| Crystal | Symmetry | Functional | Remark | a-axis lattice constant [Å] | Length of lattice vector b [Å] | Cell length c [Å] | Unit-cell angle β [°] |
|---|---|---|---|---|---|---|---|
| K3CdB5O10 | P21/c | DFT-PBE | it relaxed far from the starting structure | 7.788 | 19.622 | 8.561 | 119.48 |